Calculated properties

isolated neutral Sr–Sn diatomic system, lowest-lying state found, unrestricted orbitals by scalar-relativistic r2SCAN -> net number of unpaired electrons at 1.3 Å 0.00, net number of unpaired electrons at 1.4 Å 0.00, net number of unpaired electrons at 1.5 Å 0.00, net number of unpaired electrons at 1.6 Å 0.00, net number of unpaired electrons at 1.8 Å 0.00, net number of unpaired electrons at 2 Å 0.00
Si36N22C28H54 model of a-SiCN:H at 39 at% H, reaction Si-C + NH3 → Si-NH2 + H-C of one molecule with one Si-C bond, on average for 3 bonds taken as representative by r2SCAN+rVV10 (remark: barely checked against measurements; the glass is a bond-switching model; probably about 0.2 eV too low, to judge by coupled cluster on molecules) -> reaction barrier measured from the free molecule and the empty glass 2.92 eV, barrier to reaction from the molecule's energetically most favourable state beside the bond 3.13 eV
alpha-quartz silica in P3221, platinum replacing silicon, total magnetic moment 1 μB for q = +1 and 2 μB for q = 0 by hybrid DFT (HSE06) (remark: the spin is unsure; a lower electronic state was found; from an extrapolated curve; such barriers missed their lab check, and real ones can be far lower) -> ΔE_b for hole capture, q = 0 (classical, from potential energy curves along the configuration coordinate) 0.04 eV
reaction of the F⁻ anion with the silicon nitride model compound Si(OH)2F-NHSiH3 to break the Si–N bond under aqueous conditions, with 3 extra explicit water molecules and 1 M etchant, via an associative route by r2SCAN-D4/SMD//B3LYP-D4 (remark: this method missed its lab check; in ωB97M-V/SMD it lies below a neighboring minimum, so is no barrier from that side) -> free energy of the H-transfer transition state TS3 relative to the isolated reactants at 25 °C 32.8 kJ mol⁻¹, Gibbs free energy change at 25 °C on going from the separated reactants to transition state 4 (breaking of the Si-N bond) 23.4 kJ mol⁻¹
one Cd atom on free-standing pristine monolayer 1T-HfSe2, where it lands by r2SCAN+rVV10 (remark: this method missed its lab check) -> distance from the sheet's mid-plane 4.14 Å
the gas-phase reaction YH3 → YH2 + H by CCSD(T)//PBE0-D3(BJ) (remark: not checked against measurements) -> bond dissociation enthalpy (BDE) at 298 K 305.0 kJ mol⁻¹
gas-phase reaction BiH2(SH) → BiH + H2S by ωB97M-V//PBE0-D3(BJ) (remark: not checked against measurements; the products need a change of spin) -> one-step activation enthalpy at 298 K 125.0 kJ mol⁻¹, activation Gibbs energy ΔG‡ at 298 K and 1 bar for a single step 125 kJ mol⁻¹, activation Gibbs energy ΔG‡ at 500 K and 1 bar for a single step 125 kJ mol⁻¹, activation Gibbs energy ΔG‡ at 700 K and 1 bar for a single step 125 kJ mol⁻¹
amorphous oxide with a metal composition of In:Ga:Zn = 1:1:2, mean spectrum of 8 random O atoms, defect-free, melt-quenched sample 2, broadened by 1 eV, energy scale aligned to the experimental peak of ZnO by r2SCAN with half a core hole (remark: such values missed their lab check; a learned potential made the glass) -> E_onset (O K-edge, σ = 0.25 Mb) 531.80 eV, center of mass of the O K-edge XAS spectrum between 528 and 548 eV 538.78 eV, energy of the sole O K-edge XANES peak 537.2 eV
LiPd2Tl in I4/mmm, relaxed using the r2SCAN functional by LAK -> ballistic-limit conductance per cross-sectional area, current crossing the (001) plane 0.830 ×10¹⁵ S/m², ballistic-limit conductance per cross-sectional area, current crossing the (100) plane 0.456 ×10¹⁵ S/m², ballistic-limit conductance per cross-sectional area, current crossing the (110) plane 0.525 ×10¹⁵ S/m², ballistic-limit conductance per cross-sectional area, current crossing the (101) plane 0.579 ×10¹⁵ S/m², ballistic-limit conductance per cross-sectional area, current crossing the (111) plane 0.554 ×10¹⁵ S/m²
wurtzite BeO in P63mc, As on O's site, charge -1 by hybrid DFT (HSE06) -> As–Be distance to the 3 nearest Be neighbors 1.94 Å, k_stretch(As–Be) for the 3 nearest Be atoms 16.4 eV/Å², separation between arsenic and its 4th closest neighboring beryllium atom 1.97 Å, As–Be stretching force constant for the 4th nearest Be atom 13.7 eV/Å²
180° domain wall on (010) in ferroelectric orthorhombic Pca2_1 HfO2 with Zr substituted for Hf at the wall, with the tetragonal pattern reversed and the polar layers in register, which is locally Pbca, at +1% biaxial strain across the polar axis, charge 0, defect at (0, 0, 0) of the non-polar parent's cell, one defect per 53 Å² of wall, wall moving with oxygen crossing the cation plane by r2SCAN+rVV10 (remark: not checked against measurements) -> domain-wall step barrier through the defect, easier direction 0.860 eV, migration barrier for the domain-wall step through the defect, harder direction 0.865 eV, overall migration barrier of the domain wall past the defect in the easier direction 0.866 eV, overall energy barrier for the domain wall to pass the defect, harder direction 0.868 eV, barrier to domain-wall motion in the defect-free reference, same wall area 0.860 eV
splitting of the silicon model compound SiH2(OH)-SiH3 at the Si-Si bond by the HF2⁻ anion in water, with 3 extra explicit water molecules and 1 M etchant, via an associative route by r2SCAN-D4/SMD//B3LYP-D4 (remark: this method missed its lab check) -> reactant-complex free energy at 25 °C, referenced to the free reactants 14.0 kJ mol⁻¹, ΔG‡(TS1) vs. separated reactants (Si–F formation, 25 °C) 48.8 kJ mol⁻¹, Gibbs free energy of the first intermediate (adduct) relative to the separated reactants at 25 °C 29.5 kJ mol⁻¹, Gibbs free energy of TS2 (Si–Si bond cleavage) relative to the separated reactants at 25 °C 56.0 kJ mol⁻¹, Gibbs free energy of the second intermediate (bond cleaved, new group on the central atom) relative to the separated reactants at 25 °C 46.5 kJ mol⁻¹, free energy of the H-transfer transition state TS3 relative to the isolated reactants at 25 °C 43.6 kJ mol⁻¹
polar orthorhombic (Pca21) HfO2 with Al on 12.5% of the cation sites, Si on 6.25% of the cation sites and compensating vacancies on 3.12% of the O sites, stress-free, one quasi-random Hf26Al4Si2O62 cell by hybrid DFT (HSE06) (remark: not checked against measurements; the polar phase is strongly distorted) -> lattice parameter a 5.253 Å, lattice constant b 4.991 Å, lattice parameter c 5.026 Å
tetragonal perovskite barium titanate, iron replacing titanium by DFT (r2SCAN) (remark: the perfect host is probably unstable at 0 K; this charge state isn't settled) -> shortest Fe–O bond length, q = +2 1.75 Å, off-center displacement of Fe (charge state +2) 0.02 Å
HBr-covered AlN(10-10) (3.2 HBr/nm², initially bare), removal of one surface atom as NH3(g), cell area 0.93 nm² by rev-vdW-DF2//r2SCAN+rVV10 (remark: not checked against measurements; an upper bound) -> removal energy at the easiest site found, with any ligands taken from the surface 5.59 eV
Cu(111) with an adatom, reaction Cu(HCOO)* + HCOOH(g) → Cu(HCOO)2* + 0.5 H2(g) at the added Cu atom (originally bonded to 3 Cu), 1.37 nm² cell by RPBE//r2SCAN+rVV10 (remark: not checked against measurements; a state may be metastable) -> energy change on ligand uptake 0.07 eV